Simulation summary

According to DFT-PBEsol, CsGaAsH (P3m1) has an average volume per atom of 23.8 Å3/atom.
According to PET-OMat-S (machine-learned potential), MgRh5 (R32) (-2.4% biaxial strain in the (0001) plane) has an average volume per atom of 14.0 Å3/atom.
At the DFT (r2SCAN) level, TaRh4Al5 (P4/mmm) shows an average volume per atom of 13.9 Å3/atom.
According to AM05, Zr2N2Se (P-3m1) has an average volume per atom of 15.0 Å3/atom.
At the PET-OMat-S (machine-learned potential) level, Cu2Si (Immm) shows an average volume per atom of 12.3 Å3/atom.
At the MACE-MPA-0 (machine-learned potential) level, Ba4Cd2BiAs3 (Cm) shows an average volume per atom of 35.5 Å3/atom.
At the DFT (LDA) level, ordered Sn0.6Si0.3Ge0.1 (R3m) shows an average volume per atom of 27.5 Å3/atom.
At the DFT (r2SCAN) level, Sr3SnO4 (Amm2) shows an average volume per atom of 17.1 Å3/atom.
At the DFT-PBEsol level, CuSi2P3 (Imm2) (at 6 GPa) shows an average volume per atom of 16.8 Å3/atom.
According to B3PW91, MgBe2ZnS4 (P-42m) has an average volume per atom of 17.7 Å3/atom.
At the Tersoff (force field) level, Si3C (Imm2) shows an average volume per atom of 14.5 Å3/atom.
According to DFT (r2SCAN), Rb2BiOF5 (I4mm) has an average volume per atom of 19.8 Å3/atom.
According to DFT (r2SCAN), L10 AgPd (1 + 1 superlattice) has an average volume per atom of 16.0 Å3/atom.
At the PET-OMat-S (machine-learned potential) level, B2 TiCo shows an average volume per atom of 13.3 Å3/atom.
At the hybrid DFT (HSE06) level, BaMoF6 (R-3m) shows an average volume per atom of 15.2 Å3/atom.
According to rev-vdW-DF2, Cd4BiTeSBr (I-4m2) has an average volume per atom of 27.0 Å3/atom.